## bilayer of MoSiGeN4 (N-Si-N-Mo-N-Ge-N from the bottom) sliding from AbBcBbA BaAcAaB to AbBcBbA CbBaBbC stacking, sites lettered from the bottom, anions in capitals
rev-vdW-DF2 results
remark: not checked against measurements
lattice constant (fixed at the lone layer's): 2.955 Å
change in the electrostatic potential step (vacuum above minus below): 93.6 mV
switchable 2D polarization (half the magnitude of the change in the vertical dipole per area): 0.415 pC/m
peak interlayer shear stress (out of AbBcBbA BaAcAaB stacking): 1088 MPa